We ran ωB97M-V//ωB97X-D3(BJ) on the gas-phase reaction HF + Si(OH)(OSiH3)3 → H2O + SiF(OSiH3)3 (second reactant: a molecular model of a lone silanol; surface modeled: silica) and found that its Eckart transmission coefficient for the highest-energy transition state at 100 °C is 1.2, its Eckart transmission coefficient for the highest-energy transition state at 200 °C is 1.1, its Eckart transmission coefficient for the highest-energy transition state at 300 °C is 1.1 and its Eckart transmission coefficient for the highest-energy transition state at 400 °C is 1.

When the gas-phase reaction HfCpCl3 + SiH(NH2)3 → HfHCpCl2 + SiCl(NH2)3 (second reactant: a molecular model of a hydride on nitride; surface modeled: silicon nitride) is calculated with ωB97M-V//ωB97X-D3(BJ) (remark: another of the model's groups binds in the highest saddle, which may lie too low), the Eckart transmission coefficient for the highest-energy transition state at 100 °C is 1, the Eckart transmission coefficient for the highest-energy transition state at 200 °C is 1, the Eckart transmission coefficient for the highest-energy transition state at 300 °C is 1 and the Eckart transmission coefficient for the highest-energy transition state at 400 °C is 1.

When the gas-phase formation of SiH3I and AlH2I from SiH2I2 and AlH3 via ligand exchange is calculated with ωB97M-V//ωB97X-D3(BJ), the Eckart transmission coefficient for the highest-energy transition state at 100 °C is 1, the Eckart transmission coefficient for the highest-energy transition state at 200 °C is 1, the Eckart transmission coefficient for the highest-energy transition state at 300 °C is 1 and the Eckart transmission coefficient for the highest-energy transition state at 400 °C is 1.

We ran ωB97M-V//ωB97X-D3(BJ) on the gas-phase reaction Zr(N(CH3)2)4 + cyclo[OSiH2OSiH2] → Zr(OSiH2OSiH2N(CH3)2)(N(CH3)2)3 (second reactant: a molecular model of a siloxane ring of two Si; surface modeled: silica) and found that its Eckart transmission coefficient for the highest-energy transition state at 100 °C is 1, its Eckart transmission coefficient for the highest-energy transition state at 200 °C is 1, its Eckart transmission coefficient for the highest-energy transition state at 300 °C is 1 and its Eckart transmission coefficient for the highest-energy transition state at 400 °C is 1.

We ran ωB97M-V//ωB97X-D3(BJ) on the gas-phase proton-transfer reaction TaBr5 + HCl → TaBr4Cl + HBr and found that its Eckart transmission coefficient for the highest-energy transition state at 100 °C is 1.2, its Eckart transmission coefficient for the highest-energy transition state at 200 °C is 1.1, its Eckart transmission coefficient for the highest-energy transition state at 300 °C is 1.1 and its Eckart transmission coefficient for the highest-energy transition state at 400 °C is 1.1.

We ran ωB97M-V//ωB97X-D3(BJ) on the gas-phase abstraction Ir(EtCp)(chd) + CH3 → Ir(cyclo[CH2CHCHCHCHCH])(EtCp) + CH4 (chd: 1,3-cyclohexadiene) and found that its Eckart transmission coefficient for the highest-energy transition state at 100 °C is 6.5, its Eckart transmission coefficient for the highest-energy transition state at 200 °C is 3, its Eckart transmission coefficient for the highest-energy transition state at 300 °C is 2.1 and its Eckart transmission coefficient for the highest-energy transition state at 400 °C is 1.7.

When the gas-phase formation of ReHF5 and SiH3SiH2F from ReF6 and Si2H6 via ligand exchange is calculated with ωB97M-V//ωB97X-D3(BJ), the Eckart transmission coefficient for the highest-energy transition state at 100 °C is 1, the Eckart transmission coefficient for the highest-energy transition state at 200 °C is 1, the Eckart transmission coefficient for the highest-energy transition state at 300 °C is 1 and the Eckart transmission coefficient for the highest-energy transition state at 400 °C is 1.

When the gas-phase reaction Hf(CH3O)(MeCp)2(CH3) + Si(OH)(NH2)3 → Hf(OSi(NH2)3)(CH3O)(MeCp)2 + CH4 (second reactant: a molecular model of a silanol on nitride; surface modeled: silicon nitride) is calculated with ωB97M-V//ωB97X-D3(BJ), the Eckart transmission coefficient for the highest-energy transition state at 100 °C is 1.2, the Eckart transmission coefficient for the highest-energy transition state at 200 °C is 1.1, the Eckart transmission coefficient for the highest-energy transition state at 300 °C is 1.1 and the Eckart transmission coefficient for the highest-energy transition state at 400 °C is 1.1.

We ran ωB97M-V//ωB97X-D3(BJ) on the gas-phase reaction HfCpCl3 + Si(OSiH3)3 → HfCpCl2 + SiCl(OSiH3)3 (second reactant: a molecular model of an E′ centre, which is a threefold Si with an unpaired electron; surface modeled: silica) and found that its Eckart transmission coefficient for the highest-energy transition state at 100 °C is 1, its Eckart transmission coefficient for the highest-energy transition state at 200 °C is 1, its Eckart transmission coefficient for the highest-energy transition state at 300 °C is 1 and its Eckart transmission coefficient for the highest-energy transition state at 400 °C is 1.

When the gas-phase formation of Si(CH3)(OCH3)3 and Al(CH3O)(CH3)2 from Si(OCH3)4 and Al(CH3)3 via ligand exchange is calculated with ωB97M-V//ωB97X-D3(BJ), the Eckart transmission coefficient for the highest-energy transition state at 100 °C is 1, the Eckart transmission coefficient for the highest-energy transition state at 200 °C is 1, the Eckart transmission coefficient for the highest-energy transition state at 300 °C is 1 and the Eckart transmission coefficient for the highest-energy transition state at 400 °C is 1.

When the gas-phase abstraction Ru(EtCp)2 + CH3 → Ru(cyclo[C(CHCH3)CHCHCHCH])(EtCp) + CH4 is calculated with ωB97M-V//ωB97X-D3(BJ), the Eckart transmission coefficient for the highest-energy transition state at 100 °C is 8.5, the Eckart transmission coefficient for the highest-energy transition state at 200 °C is 3.5, the Eckart transmission coefficient for the highest-energy transition state at 300 °C is 2.3 and the Eckart transmission coefficient for the highest-energy transition state at 400 °C is 1.8.

When the gas-phase reaction HfCl4 + cyclo[OSiH2OSiH2OSiH2] → Hf(OSiH2OSiH2OSiH2Cl)Cl3 (second reactant: a molecular model of a siloxane ring of three Si; surface modeled: silica) is calculated with ωB97M-V//ωB97X-D3(BJ), the Eckart transmission coefficient for the highest-energy transition state at 100 °C is 1, the Eckart transmission coefficient for the highest-energy transition state at 200 °C is 1, the Eckart transmission coefficient for the highest-energy transition state at 300 °C is 1 and the Eckart transmission coefficient for the highest-energy transition state at 400 °C is 1.

We ran ωB97M-V//ωB97X-D3(BJ) on the gas-phase reaction Hf(CH3)2Cp2 + Si(OH)2(OSiH3)2 → Hf(OSi(OH)(OSiH3)2)(CH3)2Cp + CpH (second reactant: a molecular model of a geminal silanol; surface modeled: silica) and found that its Eckart transmission coefficient for the highest-energy transition state at 100 °C is 3, its Eckart transmission coefficient for the highest-energy transition state at 200 °C is 1.9, its Eckart transmission coefficient for the highest-energy transition state at 300 °C is 1.6 and its Eckart transmission coefficient for the highest-energy transition state at 400 °C is 1.4.

We ran ωB97M-V//ωB97X-D3(BJ) on the reaction WF6(g) + SiH4(g) → W(SiH3)F5(g) + HF(g) and found that its Eckart transmission coefficient for the highest-energy transition state at 100 °C is 1.8, its Eckart transmission coefficient for the highest-energy transition state at 200 °C is 1.4, its Eckart transmission coefficient for the highest-energy transition state at 300 °C is 1.3 and its Eckart transmission coefficient for the highest-energy transition state at 400 °C is 1.2.

We ran ωB97M-V//ωB97X-D3(BJ) on the gas-phase abstraction Mo(N(CH3)2)4 + H → Mo(CH3NCH2)(N(CH3)2)3 + H2 and found that its Eckart transmission coefficient for the highest-energy transition state at 100 °C is 1, its Eckart transmission coefficient for the highest-energy transition state at 200 °C is 1, its Eckart transmission coefficient for the highest-energy transition state at 300 °C is 1 and its Eckart transmission coefficient for the highest-energy transition state at 400 °C is 1.

When the gas-phase abstraction reaction of H atoms with IrCl(CO)3 to give Ir(CO)3 and HCl is calculated with ωB97M-V//ωB97X-D3(BJ), the Eckart transmission coefficient for the highest-energy transition state at 100 °C is 1, the Eckart transmission coefficient for the highest-energy transition state at 200 °C is 1, the Eckart transmission coefficient for the highest-energy transition state at 300 °C is 1 and the Eckart transmission coefficient for the highest-energy transition state at 400 °C is 1.